DFT results

* monoclinic MnBa2H7 (Cm, No. 8): r2SCAN static relative permittivity 11.6
* monoclinic Mg3BeTeS3 (Cm, No. 8): PBEsol static relative permittivity 8.6
* tetragonal Sr3CaS4 (P4/mmm, No. 123), biaxially strained by +3% in the (100) plane: PBEsol static relative permittivity 14.0
* orthorhombic GeSSe (I212121, No. 24): PBEsol static relative permittivity 10.4
* monoclinic Ca6SeSTe4 (C2/m, No. 12): r2SCAN static relative permittivity 11.8
* orthorhombic Ca3BaO4 (Cmmm, No. 65): r2SCAN static relative permittivity 32.7
* rhombohedral GaAlN2 (R3m, No. 160): PBEsol static relative permittivity 9.4
* orthorhombic Mg2Cd2SeTe3 (Pmm2, No. 25): PBEsol (remark: doubtful) static relative permittivity 9.6
* PbCO2Cl (C2/m), +2% biaxial strain in the (010) plane: r2SCAN (remark: doubtful: two programs disagree under PBEsol) static relative permittivity 27.3
* rhombohedral Ti2Si3C5 (R3m, No. 160): PBEsol static relative permittivity 17.9
* monoclinic LuY3Ba4O10 (Cm, No. 8), biaxially strained by -3% in the (010) plane, cell otherwise fixed: PBEsol static relative permittivity 15.0
* rhombohedral WNa3O3F3 (R3, No. 146): r2SCAN static relative permittivity 5.9